DFT results

Pb6SiSe8 (#216) was studied in r2SCAN meta-GGA, where its formation energy equals -0.47 eV per atom.
Within MACE-MPA-0 (machine-learned potential), HgCoS2 (#194) (remark: doubtful: it relaxed to a cell whose proportions differ from the given one's by over 8%) is found to have a bulk modulus of 37 GPa.
Cs2Li4WO6 (#164) was studied in HSE06 hybrid DFT, where its density equals 5.511 g/cm³, its mean distance to the nearest neighbour equals 2.136 Å, its lattice constant a equals 5.948 Å, its lattice constant c equals 5.639 Å and its mean distance from the W site to its 6 nearest neighbours equals 1.922 Å.
Within r2SCAN meta-GGA, Co2TaAl (#123) (with the lattice vectors of Ti2TaAl) is found to have a bulk modulus of 42 GPa.
Within r2SCAN+D3(BJ), C6H8N10O10 (P-1) is found to have a theoretical smallest direct gap of 2.621 eV.
ordered Cd0.125Zn0.875S (#156) was studied in HSE06 hybrid DFT, where its volume equals 20.6 Å³ per atom.
Mo2Si (#162) (-0.75% equibiaxial strain in (0001)) was studied in r2SCAN meta-GGA, where its density of states within about 0.2 eV of the Fermi level equals 0.420 states/eV per atom, its energy relative to the unstrained cell equals 1.089 meV/atom and its mean in-plane stress, positive in tension equals -1.236 GPa.
NaBi2TaO6 (#146) (R3-type order, 46% pairs of dissimilar atoms) was studied in DFT (PBEsol), where its energy relative to the R3 order with 100% unlike pairs equals 38.79 meV/atom.
Ru2Ni2Cu2AlGa (P4mm) was studied in HSE06 hybrid DFT (remark: doubtful: it includes the strain energy of another functional's geometry), where its formation energy equals -0.13 eV per atom.
Li8ZrSnO8 (#38) was studied in DFT (PBEsol), where its volume equals 10.5 Å³ per atom.
Within r2SCAN-L, Li2HgSiSSe3 (#8) is found to have a theoretical band gap of 1.55 eV.
Within DFT (PBEsol), WCoGe (#62) is found to have a volume of 13.1 Å³ per atom.
Co2Pt (#164) ((0001)-plane biaxial strain: +2%, cell clamped out of plane) was studied in DFT (PBEsol), where its mean in-plane stress, positive in tension equals 10.86 GPa.
Hf2CoCu3Al2 (#156) (-1.6% strain applied along the [11-20] axis) was studied in r2SCAN meta-GGA, where its density of states within about 0.2 eV of the Fermi level equals 0.478 states/eV per atom, its energy relative to the unstrained cell equals 2.507 meV/atom and its uniaxial stress, positive in tension equals -3.406 GPa.
ordered In0.75Al0.25P0.75As0.25 (#6) was studied in r2SCAN meta-GGA, where its mean distance from the As site to its 4 nearest neighbours equals 2.569 Å.
NdHI2 (R3m) (on the lattice of LaHI2) was studied in mTASK, where its largest spin moment on one atom equals 2.933 μB.
Within optB88-vdW, Nb8V (I4/mmm) is found to have a theoretical band gap of 0.00 eV.
Within HSE06 hybrid DFT, ordered TiIn0.5Al0.5 (#123) (-0.8% equibiaxial strain in (100)) is found to have a density of states within about 0.2 eV of the Fermi level of 0.541 states/eV per atom, a mean Fermi velocity of 4.285 10⁵ m/s, an energy relative to the unstrained cell of 1.517 meV/atom and a mean in-plane stress, positive in tension of -1.902 GPa.
Within DFT-LDA, tantalum(IV) sulfide (TaS2) (#166) (uniaxial [11-20] strain of -3%, laterally clamped) is found to have a density of states within about 0.2 eV of the Fermi level of 0.448 states/eV per atom, a mean Fermi velocity of 5.738 10⁵ m/s, an energy relative to the unstrained cell of 10.55 meV/atom and a uniaxial stress, positive in tension of -6.005 GPa.
SrRhO6Br (#149) was studied in DFT-LDA (remark: doubtful), where its electron effective mass equals 1.77 electron masses.
Sr2Ca2Sb2S (#139) was studied in HSE06 hybrid DFT, where its theoretical smallest direct gap equals 1.706 eV and its hole mass (harmonic mean over directions) equals 0.360 m_e.
Within DFT (PBEsol), CaCrCoC2 (#119) (uud state) is found to have a lattice constant a of 3.487 Å, a lattice constant c of 9.830 Å, a density of 4.862 g/cm³ and a mean distance to the nearest neighbour of 2.130 Å.
HfTiN (#129) (with the lattice vectors of HfCrN) was studied in HSE06 hybrid DFT (remark: doubtful), where its bulk modulus equals 351 GPa.
Within rev-vdW-DF2, CuSnZn2O4 (#44) (at 8 GPa) is found to have a volume of 12.3 Å³ per atom.
Within HSE06+D3(BJ), Sn3S3Se2Te (P3m1) (+1.6% biaxial strain in the (0001) plane) (remark: doubtful: the average over energy may be far from the value at the Fermi level itself, and can even change the other way) is found to have a density of states within about 0.2 eV of the Fermi level of 0.072 states/eV per atom.
Nb4SnC3 (#194) was studied in r2SCAN meta-GGA, where its density equals 8.083 g/cm³, its mean distance to the nearest neighbour equals 2.306 Å, its lattice constant a equals 3.188 Å, its lattice constant c equals 24.58 Å and its mean distance from the Sn site to its 12 nearest neighbours equals 3.102 Å.
Within PET-OMat-S (machine-learned potential), Na2LiMnH6 (#164) is found to have a shear modulus (Hill average) of 10.24 GPa, a Young's modulus (Hill average) of 26.49 GPa, an elastic constant C11 of 42.30 GPa, an elastic constant C12 of 11.55 GPa, an elastic constant C13 of 3.04 GPa and an elastic constant C33 of 75.99 GPa.
Within DFT (PBEsol), Cs2MoI3Br3 (#164) (-1% equibiaxial strain in (0001)) is found to have a volume of 36.2 Å³ per atom.
Within r2SCAN+D3(BJ), C9H5N (#2) (at 0.5 GPa) is found to have a longest distance from N to its first shell of neighbours of 1.337 Å and a change in volume of -4.405 %.
Within DFT (PBEsol), TiV2Mo (Fm-3m) (remark: without LO-TO splitting) is found to have a highest zone-center phonon of 260 cm⁻¹.
ScVTa2O8 (#3) was studied in HSE06+BSE, where its binding energy of the lowest direct exciton equals 2.763 eV.
Within r2SCAN meta-GGA, LuTaO4 (I41/amd) is found to have a theoretical band gap of 4.86 eV.